DFT results

* spinel S4Y2Zn: DFT-PBEsol a 10.86 Å, density ρ 3.850 g/cm³, average distance from each atom to its closest neighbor 2.466 Å, average bond length from Zn to its 4 closest atoms 2.371 Å